[r2SCAN] polar orthorhombic (Pca21) HfO2 with Nd on 6.25% of the cation sites and compensating vacancies on 1.56% of the O sites, (001) film at +2% biaxial strain, one quasi-random Hf30Nd2O63 cell, single domain, axis 1 the long one and 3 along the polarization as counted from fluorite (remark: not checked against measurements): elastic constant C11 = 166 GPa, elastic constant C22 = 345 GPa, elastic constant C33 = 339 GPa, elastic constant C23 = 99 GPa, elastic constant C13 = 41 GPa, elastic constant C12 = 45 GPa
[LDA] polar orthorhombic (Pca21) HfO2 with Sc on 12.5% of the cation sites and compensating vacancies on 3.12% of the O sites, (111) film at +2% biaxial strain, one quasi-random Hf28Sc4O62 cell, single domain, axis 1 the long one and 3 along the polarization as counted from fluorite (remark: not checked against measurements): elastic constant C11 = 341 GPa, elastic constant C22 = 377 GPa, elastic constant C33 = 371 GPa, elastic constant C23 = 117 GPa, elastic constant C13 = 92 GPa, elastic constant C12 = 131 GPa
[HSE06] wurtzite AlN co-doped with Zn (12.5% of cation sites) and Hf (12.5% of cation sites), stress-free, one quasi-random Al36Zn6Hf6N48 cell, single domain (remark: not checked against measurements): elastic constant C11 = 342 GPa, elastic constant C12 = 145 GPa, elastic constant C13 = 122 GPa, elastic constant C33 = 268 GPa, elastic constant C44 = 104 GPa
[PBEsol] polar orthorhombic (Pca21) Hf0.75Zr0.25O2 with Sc on 6.25% of the cation sites and compensating vacancies on 1.56% of the O sites, stress-free, one quasi-random Hf23Zr7Sc2O63 cell, single domain, axis 1 the long one and 3 along the polarization as counted from fluorite (remark: not checked against measurements): elastic constant C11 = 373 GPa, elastic constant C22 = 382 GPa, elastic constant C33 = 382 GPa, elastic constant C23 = 129 GPa, elastic constant C13 = 117 GPa, elastic constant C12 = 148 GPa
[r2SCAN] wurtzite GaN with Zn on 16.7% of the cation sites and Zr on 16.7% of the cation sites, (0001) film at 0% biaxial strain, one quasi-random Ga32Zn8Zr8N48 cell, single domain (remark: not checked against measurements): elastic constant C11 = 290 GPa, elastic constant C12 = 133 GPa, elastic constant C13 = 112 GPa, elastic constant C33 = 267 GPa, elastic constant C44 = 76 GPa
[r2SCAN] wurtzite GaN co-doped with Mg (16.7% of cation sites) and Zr (16.7% of cation sites), (0001) film at +2% biaxial strain, one quasi-random Ga32Mg8Zr8N48 cell, single domain (remark: not checked against measurements): elastic constant C11 = 259 GPa, elastic constant C12 = 110 GPa, elastic constant C13 = 101 GPa, elastic constant C33 = 206 GPa, elastic constant C44 = 85 GPa
[PBEsol] Al0.83Sc0.17N (wurtzite), In content 16.7% of cation sites, stress-free, one quasi-random Al32Sc8In8N48 cell, single domain (remark: not checked against measurements): elastic constant C11 = 296 GPa, elastic constant C12 = 134 GPa, elastic constant C13 = 117 GPa, elastic constant C33 = 262 GPa, elastic constant C44 = 84 GPa
[PBEsol] polar orthorhombic (Pca2_1) ZrO2, Sn on 3.12% of cation sites, uncompensated O vacancies on 3.12% of O sites, stress-free, one quasi-random Zr31SnO62 cell, single domain, axis 1 the long one and 3 along the polarization as counted from fluorite (remark: not checked against measurements): elastic constant C11 = 336 GPa, elastic constant C22 = 341 GPa, elastic constant C33 = 332 GPa, elastic constant C23 = 114 GPa, elastic constant C13 = 102 GPa, elastic constant C12 = 131 GPa
[LDA] Al0.67Sc0.33N (wurtzite), In content 8.33% of cation sites, stress-free, one quasi-random Al28Sc16In4N48 cell, single domain (remark: not checked against measurements): elastic constant C11 = 293 GPa, elastic constant C12 = 153 GPa, elastic constant C13 = 137 GPa, elastic constant C33 = 195 GPa, elastic constant C44 = 92 GPa
[r2SCAN+rVV10] wurtzite GaN co-doped with Mg (8.33% of cation sites) and Ti (8.33% of cation sites), (0001) film at 0% biaxial strain, one quasi-random Ga40Mg4Ti4N48 cell, single domain (remark: not checked against measurements): elastic constant C11 = 332 GPa, elastic constant C12 = 136 GPa, elastic constant C13 = 105 GPa, elastic constant C33 = 341 GPa, elastic constant C44 = 88 GPa
[PBEsol] vacancy-compensated Zn-doped wurtzite Al0.67Sc0.33N (Zn on 12.5% of cation sites, vacancies on 4.17% of N sites), stress-free, one quasi-random Al26Sc16Zn6N46 cell, single domain (remark: not checked against measurements): elastic constant C11 = 251 GPa, elastic constant C12 = 135 GPa, elastic constant C13 = 116 GPa, elastic constant C33 = 162 GPa, elastic constant C44 = 86 GPa
[r2SCAN+rVV10] wurtzite Al0.75Sc0.25N with Si on 12.5% of the cation sites and compensating vacancies on 4.17% of the cation sites, stress-free, one quasi-random Al28Sc12Si6N48 cell, single domain (remark: not checked against measurements): elastic constant C11 = 311 GPa, elastic constant C12 = 143 GPa, elastic constant C13 = 115 GPa, elastic constant C33 = 250 GPa, elastic constant C44 = 104 GPa
[PBEsol] wurtzite Al0.75Sc0.25N with Ga on 8.33% of the cation sites, stress-free, one quasi-random Al32Sc12Ga4N48 cell, single domain (remark: not checked against measurements): elastic constant C11 = 309 GPa, elastic constant C12 = 144 GPa, elastic constant C13 = 126 GPa, elastic constant C33 = 233 GPa, elastic constant C44 = 95 GPa
[LDA] GaN (wurtzite), In content 16.7% of cation sites, (0001) film at -3% biaxial strain, one quasi-random Ga40In8N48 cell, single domain (remark: not checked against measurements): elastic constant C11 = 377 GPa, elastic constant C12 = 176 GPa, elastic constant C13 = 118 GPa, elastic constant C33 = 435 GPa, elastic constant C44 = 79 GPa
[r2SCAN] HfO2:Ti (Pca2₁, Ti on 12.5% of cation sites), stress-free, one quasi-random Hf28Ti4O64 cell, single domain, axis 1 the long one and 3 along the polarization as counted from fluorite (remark: not checked against measurements): elastic constant C11 = 262 GPa, elastic constant C22 = 388 GPa, elastic constant C33 = 382 GPa, elastic constant C23 = 109 GPa, elastic constant C13 = 52 GPa, elastic constant C12 = 88 GPa
[r2SCAN+rVV10] wurtzite Ga0.75Sc0.25N with In on 8.33% of the cation sites, stress-free, one quasi-random Ga32Sc12In4N48 cell, single domain (remark: not checked against measurements): elastic constant C11 = 289 GPa, elastic constant C12 = 139 GPa, elastic constant C13 = 119 GPa, elastic constant C33 = 258 GPa, elastic constant C44 = 76 GPa